First-principles data

| Crystal | Space group | Method | Result |
|---|---|---|---|
| Ta2Si3As | Pmma | r²SCAN | calculated density 8.37 g/cm^3; E_hull (compound itself excluded from the hull) 663 meV atom⁻¹; atomization energy per atom 5.30 eV per atom; N(EF) 0.38 per eV per atom |
| TeO2 | Ia-3, cubic | HSE06 | magnetic moment per atom 0.00 μB per atom |